HSE06 on r2SCAN geometries predicts that the 24 Zn atoms in a-InGaZnO4 (cooling rate 270 K/ps) (defect-free, quenched sample 4) (remark: such values missed their lab check; a learned potential made the glass) has an average magnitude of the ⁶⁷Zn quadrupole coupling constant C_Q over all Zn atoms of 25.3 MHz, a mean abs(C_Q) of ⁶⁷Zn (17 sites, Zn–O CN = 4) of 25.0 MHz and a mean abs(C_Q) of ⁶⁷Zn (5 sites, Zn–O CN = 5) of 24.1 MHz.